WBC (Pnma) by r²SCAN => volume 9.4 Å³ per atom